Calculated properties

[DFT-r2SCAN] copper germanium telluride (Imm2), Cd dopant on a Cu site, 10% Cd substitution: length of lattice vector a = 4.391 Å, b-axis lattice constant = 12.70 Å, c-axis lattice parameter = 5.923 Å, doped-site bond distance d_avg, averaged over the 4 nearest neighbours = 2.814 Å, volume change per atom = 2.650 %
[r2SCAN+SOC] As2 In5 P2 Sb1 (Cm) (remark: doubtful: it includes the strain energy of another functional's geometry): heat of formation = -0.3 eV/atom
[DFT (LDA)] Mg8In3 (C2/m), (100) surface, 9.6 Å film: E_vac − EF = 3.8 eV
[r2SCAN+D3(BJ)] S1 Sb2 Te2 (R-3m), Ge dopant on a Sb site, 1 of 14 replaced: length of lattice vector a = 4.127 Å, c-axis lattice parameter = 29.95 Å, doped-site bond distance d_avg, averaged over the 6 nearest neighbours = 2.929 Å, volume change per atom = -1.106 %
[DFT (LDA)] Ge1 Mn1 Sc1 (P4/nmm): D(E) averaged from about 0.2 eV below to about 0.2 eV above EF = 0.820 states/eV per atom, spin polarisation of the electronic states near the Fermi level = -15.64 %, highest spin magnetic moment among all atomic sites = 1.949 μ_B
[MS0] Al1 In1 P1 Sb1 (P2₁/m), neutral In-on-Al antisite, 32 atoms per supercell: D(E) averaged from about 0.4 eV below to about 0.4 eV above EF = 0.288 states/eV per atom
[DFT-PBEsol] WMo2Ge4Si2 (Fmm2) (remark: without LO-TO splitting): top zone-centre optical mode = 378 1/cm
[DFT-r2SCAN] Ca4 Co1 Ni3 O4 (Fmmm): D(E) averaged from about 0.4 eV below to about 0.4 eV above EF = 0.205 states/eV per atom, spin polarisation of the electronic states near the Fermi level = -61.04 %, highest spin magnetic moment among all atomic sites = 1.219 μ_B